According to transition-state theory on rev-vdW-DF2//r²SCAN+rVV10, bis(ethylcyclopentadienyl)ruthenium adsorbed on a full inhibitor layer of (dimethylamino)trimethylsilane (bound by SiMe3(NMe2) → SiC5H14N* + ½ H2; 2.0 per nm²), less one molecule per cell, on clean Co(0001) (1.47 nm² of surface per supercell) (remark: not checked against measurements; with estimated vibrations) has a kB T² d ln k_des/dT for molecular desorption at 250 °C of 1.02 eV, a log10 k_des (k_des in s⁻¹) for desorption of the intact molecule at 150 °C of 6.1, a log10 k_des (k_des in s⁻¹) for desorption of the intact molecule at 250 °C of 8.4 and a log10 k_des (k_des in s⁻¹) for desorption of the intact molecule at 350 °C of 10.0.
According to transition-state theory on r²SCAN+rVV10, Mo(CO)6 adsorbed on a full inhibitor layer of pivalic acid (bound by tBuCOOH + OH* → C5H9O2* + H2O; 3.6 per nm²), less one molecule per cell, on amorphous Al2O3 film surface with an areal OH density of 7.2/nm² (1.11 nm² of surface per supercell) (remark: not checked against measurements; one patch of a glass that a learned potential made; the slab has a lower form; with estimated vibrations) has a kB T² d ln k_des/dT for molecular desorption at 250 °C of 0.40 eV, a log10 of the desorption prefactor of the molecularly adsorbed species in s⁻¹ at 250 °C of 16.4, a log10 k_des (k_des in s⁻¹) for desorption of the intact molecule at 150 °C of 11.6 and a log10 k_des (k_des in s⁻¹) for desorption of the intact molecule at 250 °C of 12.5.
At the transition-state theory on r²SCAN+rVV10 level, p-toluidine adsorbed on amorphous SiO2 with 4.1 OH per nm² (1.45 nm² cell) (remark: not checked against measurements; one patch of a glass that a learned potential made; the slab has a lower form) shows a kB T² d ln k_des/dT for molecular desorption at 250 °C of 1.04 eV, a log10 of the desorption prefactor of the molecularly adsorbed species in s⁻¹ at 250 °C of 18.6, a log10 k_des (k_des in s⁻¹) for desorption of the intact molecule at 150 °C of 6.1, a log10 k_des (k_des in s⁻¹) for desorption of the intact molecule at 250 °C of 8.5, a log10 k_des (k_des in s⁻¹) for desorption of the intact molecule at 350 °C of 10.1 and a log10 k_des (k_des in s⁻¹) for desorption of the intact molecule at 450 °C of 11.3.
At the transition-state theory on optB88-vdW//r²SCAN+rVV10 level, (cyclopentadienyl)trimethoxohafnium adsorbed on a full inhibitor layer of aniline (bound by aniline → C6H6N* + ½ H2; 1.9 per nm²), less one molecule per cell, on clean Ru(0001) (1.57 nm² of surface per supercell) (remark: not checked against measurements; with estimated vibrations) shows a kB T² d ln k_des/dT for molecular desorption at 250 °C of 1.63 eV, a log10 k_des (k_des in s⁻¹) for desorption of the intact molecule at 150 °C of 3.6, a log10 k_des (k_des in s⁻¹) for desorption of the intact molecule at 250 °C of 7.4 and a log10 k_des (k_des in s⁻¹) for desorption of the intact molecule at 350 °C of 9.9.
According to transition-state theory on ωB97M-V//r²SCAN+rVV10, dimethylbis(methylcyclopentadienyl)hafnium adsorbed on amorphous HfO2 film surface with an areal OH density of 6.7/nm² (1.19 nm² of surface per supercell) (remark: not checked against measurements; crowded by its periodic images; one patch of a glass that a learned potential made) has a kB T² d ln k_des/dT for molecular desorption at 250 °C of 1.44 eV, a log10 k_des (k_des in s⁻¹) for desorption of the intact molecule at 150 °C of 0.9, a log10 k_des (k_des in s⁻¹) for desorption of the intact molecule at 250 °C of 4.2, a log10 k_des (k_des in s⁻¹) for desorption of the intact molecule at 350 °C of 6.4 and a log10 k_des (k_des in s⁻¹) for desorption of the intact molecule at 450 °C of 8.0.
According to transition-state theory on optB88-vdW//r²SCAN+rVV10, (cyclopentadienyl)trimethoxohafnium adsorbed on a full inhibitor layer of (dimethylamino)trimethylsilane (bound by SiMe3(NMe2) → SiC5H14N* + ½ H2; 2.0 per nm²) on clean W(110) (1.48 nm² of surface per supercell) (remark: not checked against measurements; with estimated vibrations) has a kB T² d ln k_des/dT for molecular desorption at 250 °C of 0.80 eV, a log10 k_des (k_des in s⁻¹) for desorption of the intact molecule at 150 °C of 8.8, a log10 k_des (k_des in s⁻¹) for desorption of the intact molecule at 250 °C of 10.6 and a log10 k_des (k_des in s⁻¹) for desorption of the intact molecule at 350 °C of 11.9.
At the transition-state theory on rev-vdW-DF2//r²SCAN+rVV10 level, benzotriazole adsorbed on TiN(100) (clean surface) (1.16 nm² of surface per supercell) (remark: not checked against measurements) shows a kB T² d ln k_des/dT for molecular desorption at 250 °C of 1.25 eV, a log10 k_des (k_des in s⁻¹) for desorption of the intact molecule at 150 °C of 3.3, a log10 k_des (k_des in s⁻¹) for desorption of the intact molecule at 250 °C of 6.2, a log10 k_des (k_des in s⁻¹) for desorption of the intact molecule at 350 °C of 8.1 and a log10 k_des (k_des in s⁻¹) for desorption of the intact molecule at 450 °C of 9.4.
According to transition-state theory on optB88-vdW//r²SCAN+rVV10, (2,4-dimethylpentadienyl)(ethylcyclopentadienyl)ruthenium adsorbed on amorphous TiO2 film surface with an areal OH density of 4.1/nm² (1.46 nm² of surface per supercell) (remark: not checked against measurements; one patch of a glass that a learned potential made) has a kB T² d ln k_des/dT for molecular desorption at 250 °C of 1.54 eV, a log10 k_des (k_des in s⁻¹) for desorption of the intact molecule at 150 °C of -0.4, a log10 k_des (k_des in s⁻¹) for desorption of the intact molecule at 250 °C of 3.1, a log10 k_des (k_des in s⁻¹) for desorption of the intact molecule at 350 °C of 5.4 and a log10 k_des (k_des in s⁻¹) for desorption of the intact molecule at 450 °C of 7.1.
At the transition-state theory on r²SCAN+rVV10 level, HfCl4 adsorbed on a full inhibitor layer of methanethiol (bound by MeSH → CH3S* + ½ H2; 6.1 per nm²), less one molecule per cell, on clean Cu(111) (1.48 nm² of surface per supercell) (remark: not checked against measurements; the inhibitors move aside, over an unknown barrier; with estimated vibrations) shows a kB T² d ln k_des/dT for molecular desorption at 250 °C of 1.82 eV, a log10 of the desorption prefactor of the molecularly adsorbed species in s⁻¹ at 250 °C of 16.8, a log10 k_des (k_des in s⁻¹) for desorption of the intact molecule at 150 °C of -4.8, a log10 k_des (k_des in s⁻¹) for desorption of the intact molecule at 250 °C of -0.7 and a log10 k_des (k_des in s⁻¹) for desorption of the intact molecule at 350 °C of 2.1.
At the transition-state theory on HSE06-D3(BJ)//r²SCAN+rVV10 level, Hf(NO3)4 adsorbed on a full inhibitor layer of acetylacetone (enol) (bound by Hacac + NH2* → C5H7O2* + NH3; 3.4 per nm²) on amorphous Si3N4 surface with 4.3 NH2 nm⁻² and 4.3 NH nm⁻² (1.16 nm² of surface per supercell) (remark: not checked against measurements; one patch of a glass that a learned potential made; the slab has a lower form; with estimated vibrations) shows a kB T² d ln k_des/dT for molecular desorption at 250 °C of 1.42 eV, a log10 k_des (k_des in s⁻¹) for desorption of the intact molecule at 150 °C of 3.6, a log10 k_des (k_des in s⁻¹) for desorption of the intact molecule at 250 °C of 6.8 and a log10 k_des (k_des in s⁻¹) for desorption of the intact molecule at 350 °C of 9.0.
According to transition-state theory on r²SCAN+rVV10, tetrakis(dimethylamido)hafnium adsorbed on a full inhibitor layer of acetic acid (bound by AcOH + OH* → C2H3O2* + H2O; 3.8 per nm²) on disordered RuO2/Ru(0001) with 3.8 OH nm⁻², a stand-in for ruthenium's native oxide (1.57 nm² of surface per supercell) (remark: not checked against measurements; one patch of a glass that a learned potential made; with estimated vibrations) has a kB T² d ln k_des/dT for molecular desorption at 250 °C of 1.33 eV, a log10 of the desorption prefactor of the molecularly adsorbed species in s⁻¹ at 250 °C of 22.2, a log10 k_des (k_des in s⁻¹) for desorption of the intact molecule at 150 °C of 6.4, a log10 k_des (k_des in s⁻¹) for desorption of the intact molecule at 250 °C of 9.4 and a log10 k_des (k_des in s⁻¹) for desorption of the intact molecule at 350 °C of 11.5.
At the transition-state theory on HSE06-D3(BJ)//r²SCAN+rVV10 level, tetrakis(dimethylamido)hafnium adsorbed on a full inhibitor layer of ethanol (bound by EtOH + OH* → C2H5O* + H2O; 4.7 per nm²), less one molecule per cell, on amorphous Ta2O5 film surface with an areal OH density of 4.7/nm² (1.27 nm² of surface per supercell) (remark: not checked against measurements; one patch of a glass that a learned potential made; the slab has a lower form; with estimated vibrations) shows a kB T² d ln k_des/dT for molecular desorption at 250 °C of 1.63 eV, a log10 k_des (k_des in s⁻¹) for desorption of the intact molecule at 150 °C of 4.3, a log10 k_des (k_des in s⁻¹) for desorption of the intact molecule at 250 °C of 8.1 and a log10 k_des (k_des in s⁻¹) for desorption of the intact molecule at 350 °C of 10.6.
According to transition-state theory on ωB97M-V//r²SCAN+rVV10, tetrakis(dimethylamido)hafnium adsorbed on a full inhibitor layer of butanethiol (bound by BuSH + OH* → C4H9S* + H2O; 3.0 per nm²), less one molecule per cell, on hydroxylated m-ZrO2(-111) surface (4.5 bridging OH/nm²) (1.33 nm² of surface per supercell) (remark: not checked against measurements; with estimated vibrations) has a kB T² d ln k_des/dT for molecular desorption at 250 °C of 1.71 eV, a log10 k_des (k_des in s⁻¹) for desorption of the intact molecule at 150 °C of 4.7, a log10 k_des (k_des in s⁻¹) for desorption of the intact molecule at 250 °C of 8.6 and a log10 k_des (k_des in s⁻¹) for desorption of the intact molecule at 350 °C of 11.3.
At the transition-state theory on HSE06-D3(BJ)//r²SCAN+rVV10 level, H2 adsorbed on Si(100)-(2×1), with one H on each dimer atom, carrying the product of Si-H* + RuCpEt(CO)2 → Si-RuEt(CO)2* + CpH (1.18 nm² of surface per supercell) (remark: not checked against measurements; includes a rearrangement of the surface) shows a kB T² d ln k_des/dT for molecular desorption at 250 °C of 0.67 eV, a log10 k_des (k_des in s⁻¹) for desorption of the intact molecule at 150 °C of 7.4, a log10 k_des (k_des in s⁻¹) for desorption of the intact molecule at 250 °C of 8.9, a log10 k_des (k_des in s⁻¹) for desorption of the intact molecule at 350 °C of 9.9 and a log10 k_des (k_des in s⁻¹) for desorption of the intact molecule at 450 °C of 10.7.
At the transition-state theory on optB88-vdW//r²SCAN+rVV10 level, (dimethylamino)trimethylsilane adsorbed on adsorbate-free (111) surface of CoSi2 whose outermost trilayer is Si-Co-Si (1.10 nm² of surface per supercell) (remark: not checked against measurements) shows a kB T² d ln k_des/dT for molecular desorption at 250 °C of 0.84 eV, a log10 k_des (k_des in s⁻¹) for desorption of the intact molecule at 150 °C of 9.0, a log10 k_des (k_des in s⁻¹) for desorption of the intact molecule at 250 °C of 10.9, a log10 k_des (k_des in s⁻¹) for desorption of the intact molecule at 350 °C of 12.2 and a log10 k_des (k_des in s⁻¹) for desorption of the intact molecule at 450 °C of 13.1.
At the transition-state theory on r²SCAN+rVV10 level, MoCl5 adsorbed on a full inhibitor layer of butanoic acid (bound by nPrCOOH → C4H7O* + O* + ½ H2; 3.9 per nm²) on clean Mo(110) (1.54 nm² of surface per supercell) (remark: not checked against measurements; the adsorbed precursor is ionized, so this holds only at about one per cell; with estimated vibrations) shows a kB T² d ln k_des/dT for molecular desorption at 400 °C of 1.16 eV, a log10 of the desorption prefactor of the molecularly adsorbed species in s⁻¹ at 400 °C of 16.8, a log10 k_des (k_des in s⁻¹) for desorption of the intact molecule at 250 °C of 5.6, a log10 k_des (k_des in s⁻¹) for desorption of the intact molecule at 400 °C of 8.2 and a log10 k_des (k_des in s⁻¹) for desorption of the intact molecule at 550 °C of 9.7.